K$_{2}$LiScCl$_{6}$ (space group P2$_{1}$/c, #14) / r2SCAN+rVV10 / energy separation between the two highest valence bands: 0.00 eV